Calculated properties

Calculations on the reaction CH3CH2I* → CH2CH2I* + H* on Ir(111) precovered with 4.8 I per nm² (1.03 nm² cell) with RPBE//rev-vdW-DF2 (remark: not checked against measurements) yield a reaction energy (each species adsorbed separately) of 0.52 eV.
With optB88-vdW//rev-vdW-DF2, we obtain for the reaction Ru(tmm)(CO)* → Ru(CO)* + tmm* on Al/Ru-terminated RuAl(110) (tmm: trimethylenemethane) (remark: this method puts whole depositions too far uphill) a reaction energy (each species adsorbed separately) of 0.68 eV.
Calculations on the elementary step CH3C(CH3)NCCH2* → CH3CCH3* + CH2CN* over Al/Cu-terminated η2-CuAl(001) with lattice axes ordered b < c < a with r²SCAN+rVV10//rev-vdW-DF2 (remark: not checked against measurements) yield a reaction energy (each species adsorbed separately) of -0.19 eV.
With rev-vdW-DF2, we obtain for Cl loss from CoCl2* to give CoCl* and Cl* on the Si-terminated (111) facet of CoSi2 already carrying 10.8 H adatoms per nm² (surface cell area 1.12 nm²) (remark: this method puts whole depositions too far uphill) a reaction energy (each species adsorbed separately) of -0.42 eV.
With rev-vdW-DF2, we obtain for the reaction CH3CH2OH* + O* → CH3CH2O* + OH* on Ru(0001) precovered with 9.8 O per nm² (surface cell area 1.02 nm²) (remark: not checked against measurements) a reaction energy (each species adsorbed separately) of 0.19 eV.
With optB88-vdW//rev-vdW-DF2, we obtain for CH3* → CH2* + H* on Rh(100) (remark: not checked against measurements) a reaction energy (each species adsorbed separately) of -0.08 eV.
Calculations on SiH2I2* → SiH2I* + I*, Co/Si-terminated CoSi(100), 2.6 acac nm⁻² precoverage (1.56 nm² cell, acac: acetylacetonate) with r²SCAN+rVV10//rev-vdW-DF2 (remark: not checked against measurements; it may split as it lands; the layer rearranges into a higher form than its reference, and a lower one may exist; the slab's lower magnetic state isn't used) yield a reaction energy (each species adsorbed separately) of 0.00 eV.
Calculations on bond scission in SiBrN(CH3)2* yielding SiN(CH3)2* + Br* on Si-terminated HfSi(210) (axes chosen so that b < c < a) with rev-vdW-DF2 (remark: not checked against measurements) yield a reaction energy (each species adsorbed separately) of -0.26 eV.